According to r2SCAN+rVV10, C12H8FN2O2V (space group P-1) has an atomic volume of 10 Å³/atom.